Calculations on ordered Hg0.2Zn0.8S in I-4 with optB88-vdW yield a mh* (harmonic average over directions) of 0.322 m₀.
With vdW-DF2, we obtain for MgPb3SnTe5 in R3m (-1% strain applied along the [11-20] axis) a mh* (harmonic average over directions) of 0.138 m₀.